Computed values

stannite CuZn2GaS4 was studied in GW (G0W0 from r²SCAN), where its theoretical direct band gap equals 2.80 eV, its theoretical Eg (with SOC) equals 2.79 eV and its theoretical SOC-corrected minimum direct gap equals 2.79 eV.

tetragonal BiOF(001) on top of kesterite Cu2ZnGeTe4(001) was studied in r²SCAN+rVV10 with HSE06 band edges (remark: this method missed its lab check), where its electron barrier from Cu2ZnGeTe4 into BiOF equals 0.87 eV.